Computed values

[HSE06] Ca3MgO12 (C2, monoclinic): formation energy referenced to the Aea2 phases of CaO3 and MgO3 = -3.242 meV/atom